Computed values

The etch step (*O)2(*S)SiF + HF(g) → (*O)2SiF2 + *SH (HF breaking the Si-S back bond; S in place of one of the site's O neighbours) on low-cristobalite SiO<sub>2</sub>(101) carrying 4.9 single silanol (≡Si–OH) sites per nm² (1.63 nm² cell) was studied in r2SCAN+rVV10 (remark: charges from the smooth valence density), where its total Bader charge of the atoms that came from the gas (at the transition state) equals -0.30 e and its total Bader charge of the atoms that came from the gas (with the products adsorbed) equals -0.87 e.